When neutral V_Br in alpha-hafnium nitride bromide (24-atom cell, from the pure elements) is calculated with PBE+D3(BJ), the formation energy is 4.15 eV.